Simulation summary

Q: What does the Wannier-Mott model (on r2SCAN's masses and permittivity) give for In2MgGeN4 (Pmn21) (remark: by the Wannier-Mott model)?
A: The binding energy of the lowest-lying singlet exciton with one-shot GW energies is 0.046 eV.